1. ferroelectric orthorhombic HfO$_2$, Sc–C defect pair ($\mathrm{Sc_{Hf}}$–$\mathrm{C_{O}}$), charge +2, at a 3-fold site of O, C1 symmetry, atom: the defect's C, with 2 O, 1 Sc and 1 Hf as neighbours: r²SCAN Einstein frequency along the stiffest axis (all other atoms fixed) 920 cm-1, single-atom vibrational frequency along the axis of intermediate stiffness with all other atoms frozen 722 cm-1, Einstein wavenumber along the softest principal axis (all other atoms fixed) 540 cm-1
2. zinc-blende BN, vacancy–C defect pair ($\mathrm{V_{B}}$–$\mathrm{C_{B}}$), charge -1, Cs symmetry, atom: the defect's C, with 4 N as neighbours: HSE06 at r2SCAN's lattice Einstein frequency along the stiffest axis (all other atoms fixed) 1051 cm-1
3. β-Ga$_2$O$_3$, Be substitutional on Ga ($\mathrm{Be_{Ga}}$), charge -1, at a 4-fold site of Ga, Cs symmetry, atom: the defect's Be, with 4 O as neighbours: RPBE at r2SCAN's lattice Einstein frequency along the stiffest axis (all other atoms fixed) 694 cm-1
4. GaN, N–P defect pair ($\mathrm{N_{i}}$–$\mathrm{P_{N}}$), charge +1, C1 symmetry, atom: the defect's N, with 4 Ga as neighbours: r²SCAN Einstein frequency along the stiffest axis (all other atoms fixed) 704 cm-1, single-atom vibrational frequency along the axis of intermediate stiffness with all other atoms frozen 609 cm-1, Einstein wavenumber along the softest principal axis (all other atoms fixed) 562 cm-1
5. monoclinic O$_2$Zr, Cl substitutional on O ($\mathrm{Cl_{O}}$), charge -1, at a 3-fold site of O, C1 symmetry, atom: the defect's Cl, with 3 Zr and 8 O as neighbours: r²SCAN Einstein frequency along the stiffest axis (all other atoms fixed) 429 cm-1, single-atom vibrational frequency along the axis of intermediate stiffness with all other atoms frozen 271 cm-1, Einstein wavenumber along the softest principal axis (all other atoms fixed) 186 cm-1
6. AsGa, S–Cu defect pair ($\mathrm{S_{As}}$–$\mathrm{Cu_{Ga}}$), charge -1, C3v symmetry, atom: the defect's S, with 1 Cu and 3 Ga as neighbours: HSE06 at r2SCAN's lattice highest single-atom vibrational wavenumber in a 64-site cell with one k-point and all other atoms frozen 263 cm-1
7. bixbyite In$_2$O$_3$, Si–N defect pair ($\mathrm{Si_{In}}$–$\mathrm{N_{O}}$), charge +4, C1 symmetry, atom: the defect's Si, with 3 O and 1 N as neighbours: r²SCAN (remark: the defect has a further local mode, which wasn't calculated) Einstein frequency along the stiffest axis (all other atoms fixed) 708 cm-1, single-atom vibrational frequency along the axis of intermediate stiffness with all other atoms frozen 615 cm-1, Einstein wavenumber along the softest principal axis (all other atoms fixed) 601 cm-1
8. 2H-Se$_2$W (P6$_3$/mmc), P–O defect pair ($\mathrm{P_{Se}}$–$\mathrm{O_{Se}}$), 2H polytype, at the measured lattice, charge 0, C1 symmetry, atom: the defect's P, with 3 W as neighbours: r²SCAN Einstein frequency along the stiffest axis (all other atoms fixed) 345 cm-1, single-atom vibrational frequency along the axis of intermediate stiffness with all other atoms frozen 335 cm-1, Einstein wavenumber along the softest principal axis (all other atoms fixed) 329 cm-1
9. 4H-SiC (P63mc), As on Si's site next to Cl on C's site, 4H polytype, charge +2, Cs symmetry, atom: the defect's Cl, with 3 Si and 1 As as neighbours: PBEsol at r2SCAN's lattice Einstein frequency along the stiffest axis (all other atoms fixed) 294 cm-1
10. diamond-cubic Ge (Fd-3m), S on Ge's site, at the measured lattice, charge +1, Td symmetry, atom: the defect's S, with 4 Ge as neighbours: r²SCAN (remark: the cell may be too small) Einstein frequency along the stiffest axis (all other atoms fixed) 191 cm-1, single-atom vibrational frequency along the axis of intermediate stiffness with all other atoms frozen 190 cm-1, Einstein wavenumber along the softest principal axis (all other atoms fixed) 189 cm-1, highest single-atom vibrational wavenumber in a 64-site cell with one k-point and all other atoms frozen 190 cm-1
11. CdTe, vacancy–Cl defect pair ($\mathrm{V_{Cd}}$–$\mathrm{Cl_{Te}}$), charge -1, C3v symmetry, atom: the defect's Cl, with 3 Cd as neighbours: HSE06 at r2SCAN's lattice highest single-atom vibrational wavenumber in a 64-site cell with one k-point and all other atoms frozen 129 cm-1
12. wurtzite ZnO (P63mc), N on O's site next to Sn on Zn's site, charge +1, Cs symmetry, atom: the defect's N, with 3 Zn and 1 Sn as neighbours: r²SCAN Einstein frequency along the stiffest axis (all other atoms fixed) 688 cm-1, single-atom vibrational frequency along the axis of intermediate stiffness with all other atoms frozen 543 cm-1, Einstein wavenumber along the softest principal axis (all other atoms fixed) 533 cm-1